We ran PBEsol on MoCo₂ intermetallic in Fd3̄m (-1.2% (001) biaxial strain) and found that its net magnetization is 0.35 μ_B/atom. We ran PBE on ZnNi₂O₄ (zinc nickel oxide) in Imma (-0.75% strain applied along the [100] axis) and found that its net magnetization is 0.01 μ_B/atom. When Bi2FeAlO6 in P4/mmm (at 6 GPa) is calculated with r2SCAN, the net magnetization is 0.22 μ_B/atom. When Sr₂RuBiO₆ (strontium ruthenium bismuth oxide) in P4/mmm is calculated with r2SCAN, the net magnetization is 0.26 μ_B/atom. We ran revTPSS on MnCoPt₃Pd₃ intermetallic in P4̄m2 and found that its net magnetization is 0.95 μ_B/atom. We ran PBE+U on LiLuMn₃O₈ (lithium lutetium manganese oxide) in P3m1 and found that its net magnetization is 0.69 μ_B/atom. We ran PBEsol on Ni3Cu in Pmmm and found that its net magnetization is 0.38 μ_B/atom. We ran PBE on Cu2CoAl in P-3m1 (-0.75% uniaxial strain along [0001]) and found that its net magnetization is 0.00 μ_B/atom. We ran r2SCAN on NiTa₂O₆ (nickel tantalum oxide) in P4₂/mnm and found that its net magnetization is 0.22 μ_B/atom. We ran PBEsol on CrNiSe₂ (chromium nickel selenide) in P3̄m1 (under 2.5 GPa) and found that its net magnetization is 0.57 μ_B/atom. We ran LDA on WVSi2 in Pmc21 and found that its net magnetization is 0.00 μ_B/atom. We ran PBE+U on CsK2Ni2F7 in I4/mmm and found that its net magnetization is 0.00 μ_B/atom.